Simulation summary

[r2SCAN] WNiP (P-62m): first-step mass gain due to Al uptake = 2.0 %
[r2SCAN] Nb2CS MAX phase: first-step mass gain due to Al uptake = 2.3 %
[r2SCAN] Ta2NiRu (Fm-3m): first-step mass gain due to Al uptake = 1.4 %
[r2SCAN] Ni4GeSi3 (P21/m): first-step mass gain due to Al uptake = 6.9 %
[r2SCAN] ZrB3 (R-3m): first-step mass gain due to Al uptake = 4.4 %
[r2SCAN] ScNi6In6 (P6/mmm): first-step mass gain due to Al uptake = 5.5 %
[r2SCAN] TiTa2InB4 (Pmmm): first-step mass gain due to Al uptake = 7.1 %
[r2SCAN] ZrSi3 (Cmcm): first-step mass gain due to Al uptake = 46.1 %